DFT results

GGA-PBEsol run on tetragonal LaNi4In6 in I-42m, #121 finished: elastic constant C33 = 181.4 GPa, elastic constant C44 = 54.43 GPa, Voigt-Reuss-Hill Poisson ratio ν_VRH = 0.263, speed of sound (longitudinal, polycrystalline) = 4.517 km s⁻¹, aggregate shear-wave velocity VS = 2.562 km s⁻¹, θD from the mean sound velocity = 317.1 K